Positive charge carriers (holes) in tetragonal SrZnSbF [P4/nmm, No. 129] was studied in r²SCAN+SOC (remark: The undoped crystal's own electrons and holes change the coefficient by 10 μV/K or more up to 10¹⁹ per cm³ at 300 K, up to 10²⁰ at 600 K and up to 10²⁰ at 900 K, and the second set's often at heavier doping and lower temperature too. Those values, of which some even have their sign reversed, hang on the gap, and on giving electrons and holes the same relaxation time. r2SCAN usually makes a gap too narrow. HSE06 gives these bands a gap of 0.35 eV), where its maximum PF/τ at room temperature equals 13 ×10¹⁰ W/(m K² s), its maximum PF/τ at 600 K equals 35 ×10¹⁰ W/(m K² s) and its maximum PF/τ at 900 K equals 56 ×10¹⁰ W/(m K² s).
tetragonal CoGa4Al [I4/mcm, No. 140] was studied in r2SCAN meta-GGA, where its plasma frequency equals 2.9 eV, its square root of the mean-square Fermi velocity equals 0.37 ×10⁶ m/s, its spin-summed density of states at the Fermi energy equals 0.37 per eV per atom, its λ_e-ph equals 0.67, its electron-phonon coupling parameter for transport equals 0.67 and its energy below which phonons contribute 50% of the transport coupling constant λ_tr equals 14 meV.
Within HSE06+SOC, holes in Ba3SrSi8O8N8 [P1] is found to have a thermopower at 600 K for a doping level of 1e+18 cm⁻³ of 678 μV K⁻¹, a thermopower at 600 K for a doping level of 1e+19 cm⁻³ of 480 μV K⁻¹, a thermopower at 600 K for a doping level of 1e+20 cm⁻³ of 285 μV K⁻¹ and a thermopower at 600 K for a doping level of 1e+21 cm⁻³ of 120 μV K⁻¹.
tetragonal YAgSe2 [P-42_1m, No. 113] (evaluated at temperature T = 300 K) was studied in r2SCAN meta-GGA, where its median phonon MFP for thermal transport equals 25 nm, its median speed of heat-carrying phonons equals 1.8 km s⁻¹ and its median phonon lifetime (heat-carrying modes) equals 13 ps.